{"compound": "cubic Si(111) with a rhombohedral YOF(0001) overlayer", "method": "r²SCAN+rVV10", "interface separation energy [J/m2]": 0.39, "dipole-induced potential shift at the interface [eV]": 0.12}
{"compound": "rhombohedral MgPSe3(0001) with a 4H SiC(0001)A overlayer", "method": "r²SCAN+rVV10", "interface separation energy [J/m2]": 1.85, "smallest cross-interface atomic separation [angstrom]": 1.85, "dipole-induced potential shift at the interface [eV]": -0.63}